We ran r²SCAN+rVV10 on Fr4FeGa3S8 (space group No. 1) and found that its mean atomic volume is 31.2 Å³ per atom.

When ScGe (space group Immm) is calculated with DFT (r2SCAN), the mean atomic volume is 19.3 Å³ per atom.

We ran DFT (r2SCAN) on Ni2GeP (space group No. 62) and found that its mean atomic volume is 13.0 Å³ per atom.

When Hf2TcRu (space group No. 225) is calculated with DFT (r2SCAN), the mean atomic volume is 16.9 Å³ per atom.